Computed values

| Formula | Space group | Theory | Electric field gradient (EFG) V_zz at silver nuclei [×10²¹ V/m²] | EFG asymmetry parameter η at the Ag site | Electric field gradient (EFG) V_zz at aluminum nuclei [×10²¹ V/m²] | EFG asymmetry parameter η at the Al site | Unsigned quadrupole coupling constant (QCC) of Al [MHz] | Position of the highest-frequency peak in the aluminum NQR spectrum [MHz] |
|---|---|---|---|---|---|---|---|---|
| AgGa4Al | C2/c | DFT (r2SCAN) | -2.03 | 0.41 | 0.84 | 0.90 | 2.98 | 0.801 |